| crystal | symmetry | case | functional | remark | result | experiment |
|---|---|---|---|---|---|---|
| WMoSe4 | P-6m2 | Sb substituting for W, 1 in 4 | rev-vdW-DF2 | - | net spin magnetisation per cell 0.997 μ_B; maximum spin magnetic moment on a single atom 0.197 μ_B | - |
| AuLi2P | No. 194 | (0001) surface, 3.9 Å film | r²SCAN+SOC | - | ionization potential 1.5 eV | - |
| AuLiS | No. 70 | neutral S on the Au site (SAu), 24-atom cell | HSE06 | - | calculated width of the largest electronic gap close to E_F 1.739 eV; calculated energy gap between occupied and unoccupied states 0.702 eV; net spin magnetisation per cell 1 μ_B; maximum spin magnetic moment on a single atom 0.226 μ_B | - |
| Nb6AlIn | Pm-3 | - | PBEsol | - | DOS within ~0.4 eV of E_F 1.249 states/eV per atom; highest phonon frequency at q = 0 for the cell used in the calculation 283.8 cm⁻¹ | - |
| zinc-blende aluminum antimonide | - | (110) surface, 8.7 Å film | PBEsol+D3 | - | electron affinity (EA) 4.2 eV | electron affinity 3.65 eV (single crystal, (110) face, photoelectric threshold minus gap) |
| CoSi | R3 | As substituting for Si (site 2 of 2), under +1.6% of biaxial strain in the (111) plane, 1 in 16 | PBEsol | - | unit-cell parameter a 6.302 Å; cell length c 7.549 Å; average distance from the dopant site to its 13 nearest neighbors 2.565 Å; lattice volume change on a per-atom basis 0.503 % | - |
| CaSb2 (calcium diantimonide) | No. 11 | (010) surface, 10.7 Å film | PBEsol | doubtful: it includes the strain energy of another functional's geometry | surface energy σ 0.7 J/m² | - |
| 312 MAX phase Ti3C2Ge | - | - | PBEsol | - | DOS within ~0.4 eV of E_F 0.298 states/eV per atom | - |